Calculated properties

[PBEsol] intermetallic TiMnFePt in #216: density of states within about 0.2 eV of the Fermi energy = 0.475 states/eV per atom, ⟨vF⟩ = 2.978 10⁵ m/s, degree of spin polarisation around EF = 42.06 %, Voigt–Reuss–Hill shear modulus = 59.36 GPa, polycrystalline Young's modulus (Hill) = 161.9 GPa, single-crystal elastic constant C11 = 238.4 GPa